First-principles data

compound & symmetry & case & functional & remark & ionization energy [eV] & expt. \\
\hline
AlPSe$_3$ & R3 & 2D sheet, 2-layer-thick film & vdW-DF3-opt2 & doubtful & 4.53 & - \\
KCNS & - & slab model of the (010) surface, film thickness ~13 Å & optB88-vdW & - & 6.13 & - \\
K$_2$HgGeSe$_4$ & I$\bar{4}$2m & (100) facet, t$_{film}$ = 11.9 Å & r2SCAN meta-GGA & - & 5.68 & - \\
Li$_2$PbGeSe$_4$ & I$\bar{4}$2m & (100) facet, t$_{film}$ = 3.4 Å & DFT (PBEsol) & - & 5.63 & - \\
alpha-cristobalite SiO$_2$ & P4$_1$2$_1$2 & (001) facet, t$_{film}$ = 5.3 Å & r2SCAN+rVV10 & - & 8.19 & SiO2 (amorphous): ionisation energy 9.4 eV \\
Li$_2$SnF$_6$ & P4$_2$/mnm & (001) facet, t$_{film}$ = 4.6 Å & HSE06 hybrid DFT & - & 10.36 & - \\
Sn$_3$S$_3$Se$_2$Te & Cm & 2D sheet, 1-layer-thick film & r2SCAN+D3(BJ) & doubtful & 5.86 & - \\
ordered Hf$_{0.5}$Ti$_{0.5}$Se$_2$ & Imma & (110) facet, t$_{film}$ = 5.2 Å & GAM & - & 5.43 & - \\
IrAsTe & P2$_1$3 & (001) facet, t$_{film}$ = 15.4 Å & HISS & - & 5.51 & - \\
SrS$_3$ & - & slab model of the (100) surface, film thickness ~13 Å & BEEF-vdW & - & 5.69 & - \\
Cd2HgTe3 & - & (100) film, about 14 Å thick ({11-20} on the underlying hexagonal axes), with S for the outermost Te & HISS & - & 6.16 & - \\
BaMgBiH & P4/nmm & (100) surface, 9.4 Å film & EV93 & - & 2.90 & - \\
Cr$_2$O$_3$ & - & slab model of the (010) surface, film thickness ~8 Å & HSE06 hybrid DFT & not the ground state & 5.45 & - \\
Al$_2$Te$_3$ & Cc & (010) facet, t$_{film}$ = 6.3 Å & rev-vdW-DF2 & - & 5.35 & - \\
In$_3$P$_2$As & P6$_3$mc & (10$\bar{1}$0) facet, t$_{film}$ = 10.9 Å & mBEEF & - & 5.37 & - \\
In$_3$GaAlSb$_5$ & Imm2 & (100) facet, t$_{film}$ = 6.8 Å & HSE06 hybrid DFT & - & 4.95 & - \\
SnO$_2$ & Pnma & (001) facet, t$_{film}$ = 11.3 Å & HISS & - & 10.07 & SnO2 (P42/mnm): ionisation energy 8.6 eV \\
NaCuZrTe$_3$ & Pnma & (100) facet, t$_{film}$ = 22.1 Å & HSE06 hybrid DFT & - & 3.95 & - \\
RaAs2O6 & P-31m & (10-11) surface, 7.0 Å film & DFT (PBEsol) & - & 6.01 & - \\
InGaPSb & Cm & (010) surface, 4.2 Å film & PBEsol+D3 & - & 5.06 & - \\
GdSI & - & Bi substituting for S in a sheet, 1 in 12 & DFT (PBEsol) & - & 5.72 & - \\
α-CuAlBr$_4$ & - & (101) facet, t$_{film}$ = 10.0 Å & r2SCAN meta-GGA & - & 5.82 & - \\
InAl2N3 & Cc & (010) surface, 14.6 Å film & DFT-LDA & - & 5.52 & - \\
Ag$_3$GeS$_4$ & Pmn2$_1$ & (110) facet, t$_{film}$ = 10.2 Å & GAM & - & 5.85 & - \\
SrTeO$_4$ & Pbcn & (100) facet, t$_{film}$ = 8.4 Å & HISS & - & 8.31 & - \\
TeSe$_2$ & R$\bar{3}$m & 2D sheet, 2-layer-thick film & rVV10 & - & 5.73 & - \\
Bi$_4$Sb$_2$S$_2$Te$_7$ & P1 & 2D sheet, 2-layer-thick film & DFT-LDA & doubtful & 5.51 & - \\
K$_3$NbO$_2$S$_2$ & Fmm2 & (110) facet, t$_{film}$ = 17.2 Å & r2SCAN meta-GGA & - & 5.54 & - \\
InGa$_2$AlO$_6$ & C2/c & (001) facet, t$_{film}$ = 10.4 Å & DFT (PBEsol) & - & 6.71 & - \\
FrKCl2 & R-3m & (11-20) surface, 9.3 Å film & HLE16 & - & 6.81 & - \\
Ca2CdI6 & P-31m & sheet, 4 layers & TASK & doubtful: the result may owe much to the strain of another method's geometry & 7.05 & - \\
In$_2$SnO$_5$ & Cmcm & (001) facet, t$_{film}$ = 15.7 Å & HSE06 hybrid DFT & - & 7.45 & - \\